According to LDA, tetragonal Hg<sub>2</sub>SiTe<sub>4</sub> (I-42m) has a computed smallest valence-to-conduction band gap at the same k-point of 0.972 eV.
At the PBEsol level, Sb2Al3P5 (I-4m2) (at 3 GPa) shows a density of states within about 0.2 eV of the Fermi energy of 0.146 states/eV per atom.
At the rMS-RPBEl level, rhombohedral CaGeIn<sub>4</sub>O<sub>8</sub> (R3m) shows a V/N of 14.4 Å3/atom.
At the r2SCAN level, LaRh2GaGe (I4mm) shows a resistivity ρ at 300 K of 25.9 micro-ohm cm.
At the PBEsol+D3(BJ) level, monoclinic ordered Zn<sub>0.5</sub>Cd<sub>0.5</sub>O<sub>2</sub> (P2<sub>1</sub>/c) shows a bulk modulus K of 158 GPa.
According to r2SCAN+D3(BJ)-ATM, monoclinic AuKRbAs (P2<sub>1</sub>/m) (remark: doubtful) has an ε(0) of 10.8.
According to PET-OMat-S+D3(BJ) (machine-learned potential), In3Ga3Sb2P4 (Cm) has a Voigt–Reuss–Hill shear modulus of 30.43 GPa, an E<sub>Hill</sub> of 78.03 GPa, a maximum zone-centre phonon frequency ω<sub>max</sub> of the modelled cell of 340.5 cm-1, a ΔE<sub>mix</sub> vs. Cm InGaP<sub>2</sub> and Cm InGaSb<sub>2</sub> of 40.83 meV per atom, a polycrystalline Poisson's ratio ν (Hill average) of 0.282 and an estimated Vickers hardness (empirical correlation) of 4.595 GPa.
At the r2SCAN level, tetragonal ordered ZnS<sub>0.25</sub>Se<sub>0.75</sub> (I-42m) (-1% uniaxial strain along [001]) (remark: without LO-TO splitting) shows a top zone-centre optical mode of 296 cm-1.
At the HSE06 level, tetragonal Zr<sub>2</sub>YN<sub>3</sub> (I4/mmm) (-1% biaxial strain in the (001) plane) shows a computed energy gap of 0.00 eV.
According to MACE-MPA-0 (machine-learned potential), orthorhombic Ca<sub>2</sub>MgS<sub>3</sub> (Immm) has a minimum optical phonon frequency ω<sub>min</sub> at the Γ point (imaginary modes negative) of 17.96 cm-1.
According to PBEsol, rhombohedral InNa<sub>2</sub>AsI<sub>6</sub> (R3) has a V/N of 37.7 Å3/atom.
According to HSEsol, SrPbSe2 (P4/mmm) has a computed smallest valence-to-conduction band gap at the same k-point of 1.247 eV.